Computed values

Formula, Space group, Case, Functional, Remark, Result
NiV2S4 (nickel vanadium sulfide), #12, -, r2SCAN, "doubtful: a missing or small moment may come from starting with too little spin, or none", bulk modulus B 106 GPa
In5Ga3Se7S, P3m1, +1.6% biaxial strain in the (0001) plane, rev-vdW-DF2, -, cell volume per atom 28.2 A^3/atom
Ni2AgCu2, I4mm, -, PBEsol, -, net magnetic moment μ 0.15 μB/atom
HgAlBr4 (mercury aluminum bromide), #2, -, HSE06+D3(BJ), -, calculated band gap 3.34 eV
CdZn3PbO6 (cadmium zinc lead oxide), #160, -, SevenNet-l3i5 (machine-learned potential), without LO-TO splitting, highest-frequency Γ mode without LO–TO splitting 508 cm-1
Ir3Ge7-type Mo3Sb7, -, -1% [001] uniaxial strain, PBEsol, -, "electronic density of states near the Fermi level (within about 0.4 eV) 0.832 states/eV per atom; E_strain 0.959 meV atom⁻¹; σ (uniaxial, tension positive) -1.343 GPa"
C52H46O4, P-1, at 1 GPa, HSE06+D3(BJ), -, calculated band gap 2.55 eV
Zr-Sn compound Zr5Sn4, #193, -, PBEsol, -, enthalpy of formation -0.69 eV atom⁻¹
NbSn3S2Se6, P2/m, -, PBEsol+DMFT, -, long-time d-shell moment in the paramagnet (maximum over sites) 0.207 μ_B; highest instantaneous on-site magnetic moment of the d electrons 1.688 μ_B; quasi-particle mass in units of the bare band mass 1.124
Sc2OsAu, P4/mmm, -, r2SCAN, -, "elastic constant C13 108.2 GPa; elastic constant C33 156.5 GPa; elastic constant C44 64.86 GPa; Poisson's ratio (Voigt–Reuss–Hill average) 0.319; isotropic aggregate VP 4.356 km/s; speed of sound (shear waves, polycrystal) 2.248 km/s"
W-Ru-Pt compound W2RuPt, #47, -, MACE-MPA-0 (machine-learned potential), -, lowest optical phonon frequency at Γ (imaginary shown as negative) 86.60 cm-1
Mo2Co3Si, P63/mmc, -, PET-OMat-S (machine-learned potential), -, Voigt–Reuss–Hill shear modulus 134.6 GPa; VRH-averaged elastic modulus E 338.3 GPa; elastic constant C11 420.8 GPa; elastic constant C12 127.9 GPa; elastic constant C13 139.6 GPa; elastic constant C33 435.2 GPa